PBEsol gives Cd3SnS2Te2 (P3m1, trigonal) (at 6 GPa) (remark: without LO-TO splitting) a highest-frequency Γ mode without LO–TO splitting of 296 1/cm.

PBEsol gives copper tin chloride (CuSnCl6) (R-3, rhombohedral) a formation energy per atom of -0.73 eV atom⁻¹.

HSE06 predicts that In3Al3Sb2As4 (P3m1, trigonal) has a minimum optical phonon frequency ω_min at the Γ point (imaginary modes negative) of 31.39 1/cm.

rev-vdW-DF2 gives Sb2S2Se (R-3m) (at 2 GPa) (remark: without LO-TO splitting) a highest-frequency Γ mode without LO–TO splitting of 279 1/cm.

G0W0+BSE gives Cd2P2O7 (C2/m, monoclinic) (same cell size and shape as Co2P2O7) an EB of the lowest-lying direct exciton of 0.922 eV and a 589 nm refractive index with excitonic contributions included of 1.733.

PET-MAD-S 1.6 (machine-learned potential) gives ordered Zr0.5Ti0.5WSi (P4mm, tetragonal) a minimum optical phonon frequency ω_min at the Γ point (imaginary modes negative) of 130.0 1/cm.

PBEsol+D3(BJ) predicts that intermetallic BaSrCa2Cu (P4/mmm, tetragonal) has a formation energy per atom of 0.06 eV atom⁻¹.

r²SCAN+D4 gives NaLaTe2 (R-3m) a formation energy per atom of -1.66 eV atom⁻¹.

AM05 gives spinel ZnGa2O4 an average volume per atom of 10.5 Å3/atom.

r²SCAN+rVV10 predicts that lanthanum nickel oxide (LaNiO3) (R-3c, rhombohedral) has a D(E) averaged from about 0.4 eV below to about 0.4 eV above EF of 0.115 states/eV per atom, a spin polarization P close to the Fermi level of 92.06 % and a largest on-site spin moment of 1.000 μ_B.

r2SCAN gives intermetallic Hf3Zn2Ga (P4/mmm, tetragonal) a resistivity ρ at 300 K of 33.2 uOhm cm.

SevenNet-l3i5 (machine-learned potential) gives In2SSe2 (I41md) a formation energy per atom of -0.51 eV atom⁻¹.

PBEsol gives InAl2B2N5 (Imm2, orthorhombic) (uniaxially strained by +3% along [001]) (remark: without LO-TO splitting) a highest-frequency Γ mode without LO–TO splitting of 940 1/cm.

LDA+U gives lithium gallium scandium oxide (Li2GaScO4) (I-4, tetragonal) an electron band mass of 0.55 m0.

PBEsol+DMFT predicts that orthorhombic NiSi (Pnma, orthorhombic) has a maximum long-time d-shell magnetic moment in the paramagnetic phase of 0.000 μ_B, a max. instantaneous d moment of 0.973 μ_B and a m*/m_band of 1.106.

r2SCAN gives Zn2AlBiO6 (R3) (-3% biaxial strain in the (11-20) plane, other dimensions held) a mean nearest-neighbor separation of 1.923 Å and a shortest bond length from Zn to its first coordination sphere of 1.960 Å.